Calculated properties

Calculations on Zn2GaMg in Pmma, no. 51 (+1% uniaxial strain parallel to [001]) with r²SCAN yield a lattice constant a of 4.030 Å, a lattice constant b of 4.018 Å, a lattice constant c of 8.152 Å, a density of 5.657 g/cm³, a mean distance to the nearest neighbour of 2.741 Å and a shortest distance from Mg to its first shell of neighbours of 2.845 Å.
Calculations on Ag3BiSe4 in Amm2, no. 38 with SevenNet-0 (machine-learned potential) yield a volume of 27.0 Å³/atom.
As measured, InAs (F-43m) has a formation enthalpy of -58.6 kJ/mol (298 K). With MS0, we obtain for rock-salt InAs in Fm-3m a formation energy of -0.05 eV/atom.
With HSE, we obtain for Fe3Mn2Pt4Au3 in P2/m, no. 10 a net magnetic moment of 1.07 μB/atom.
Calculations on Ti2CrSi6 in C222, no. 21 with TPSS yield a density of states within about 0.2 eV of the Fermi level of 0.354 states/eV per atom.
With GGA-PBEsol, we obtain for Y8P4TeSe3 in Imm2, no. 44 (at a pressure of 0.5 GPa) a volume of 23.2 Å³/atom.
Calculations on NiAgRu6 in P2/m, no. 10 with AM05 yield a computed band gap of 0.00 eV.
With SevenNet-l3i5 (machine-learned potential), we obtain for Au2SnBi in P3m1 a lowest optical phonon at the zone centre (negative if imaginary) of 12.80 cm⁻¹.
Calculations on Hf2CAs in P6_3/mmc, no. 194 (same cell size and shape as Hf2CSb) with GGA-PBEsol yield a density of states within about 0.2 eV of the Fermi level of 0.525 states/eV per atom, a shear modulus (Hill average) of 56.46 GPa, a Young's modulus (Hill average) of 144.1 GPa, an elastic constant C11 of 177.0 GPa, an elastic constant C12 of 84.73 GPa and an elastic constant C13 of 74.72 GPa.
With r²SCAN, we obtain for CsCl-type cobalt monosilicide in Pm-3m, no. 221 (uniaxially strained by +1.6% along [001], zero transverse strain) a mean Fermi velocity of 2.712 10⁵ m/s, a spin polarisation near the Fermi level of -61.55 %, a largest spin moment on one atom of 0.951 μB, an energy relative to the unstrained cell of 2.745 meV/atom and a uniaxial stress, positive in tension of 5.369 GPa.
Calculations on Ta2Ir5RuGe4 in I4/mmm with GGA-PBEsol yield a density of states within about 0.4 eV of the Fermi level of 0.439 states/eV per atom.
With r²SCAN+rVV10, we obtain for HfNbC2 in P4/mmm, no. 123 a volume of 11.7 Å³/atom.
With PET-OMAD-S (machine-learned potential), we obtain for Cs6BiSbS6 in R3m, no. 160 a shear modulus (Hill average) of 3.92 GPa, a Young's modulus (Hill average) of 10.42 GPa, an elastic constant C11 of 14.45 GPa, an elastic constant C12 of 2.87 GPa, an elastic constant C13 of 14.07 GPa and an elastic constant C33 of 33.11 GPa.
Calculations on TiTa4Re5 in P4/mmm, no. 123 with HSE yield a lowest optical phonon at the zone centre (negative if imaginary) of 53.81 cm⁻¹.
Calculations on Ag9Zn in Pmmm, no. 47 with rev-vdW-DF2 (remark: doubtful: it includes the strain energy of another functional's geometry) yield a formation energy of -0.01 eV/atom.
With LDA, we obtain for PbNbF6 in Fm-3m, no. 225 a computed band gap of 0.00 eV.
With HSE, we obtain for UCo2Ni2In in C222_1, no. 20 a density of states within about 0.4 eV of the Fermi level of 0.479 states/eV per atom.
With PBEsol+SOC, we obtain for Gd2MoO6 in I-42m a net magnetic moment of 1.55 μB/atom.
With GGA-PBEsol, we obtain for Ta2Ti2BiSb in I4mm, no. 107 a volume of 20.1 Å³/atom.
With GGA-PBEsol, we obtain for a freestanding sheet of ordered In0.75Ga0.25Te a mean electron effective mass of 0.18 m_e.
With GGA-PBEsol, we obtain for B4P3As in Amm2, no. 38 a lowest optical phonon at the zone centre (negative if imaginary) of 168.8 cm⁻¹.
With AM05, we obtain for Ag2FeSiS4 in Pc (spins parallel) a computed band gap of 0.00 eV.
With rMGGAC, we obtain for B2 strontium telluride (at a pressure of 2 GPa) a mean electron effective mass of 0.39 m_e.
With SevenNet-0 (machine-learned potential), we obtain for Y4Pt4Ga in C2/m, no. 12 a shear modulus (Hill average) of 20.85 GPa, a Young's modulus (Hill average) of 58.65 GPa, a Poisson's ratio (Hill average) of 0.406, a longitudinal speed of sound in a polycrystal of 3.597 km/s, a transverse speed of sound in a polycrystal of 1.430 km/s and an elastic Debye temperature of 172.6 K.